Simulation summary

thermal ALD of Rh on the Rh(111) surface from cyclopentadienylrhodium dicarbonyl and H2, doses: 10 Pa for 2 s then 100 Pa for 10 s, with 5 s purges; a mean-field microkinetic model on r²SCAN+rVV10//rev-vdW-DF2 (worse than guessing on published processes) (remark: this model missed its lab check; the model has no sink for the precursor's carbon, so any that stays limits growth; the slab's lower magnetic state isn't used; self-limited growth); net Rh loading per cycle at T = 300 °C 9.9 atoms/nm²; net Rh loading per cycle at T = 400 °C 6.3 atoms/nm²
plasma-free, thermal ALD of MnP-type RhSi on its own Si-terminated (011) face (indexed with b < a < c), dosing Rh(CH2CHCH2)(CO)2 before SiH2Cl2, doses: 10 Pa for 2 s then 100 Pa for 10 s, with 5 s purges; a mean-field microkinetic model on optB88-vdW//rev-vdW-DF2 (worse than guessing on published processes) (remark: this model missed its lab check; growth from the precursor alone may be false; the model has no sink for the precursor's carbon, so any that stays limits growth; some by-products' volatility is assumed; self-limited growth, off the film's composition, with solid C favoured); net Rh loading per cycle at T = 300 °C 6.7 atoms/nm²; net Si loading per cycle at T = 300 °C 0.27 atoms/nm²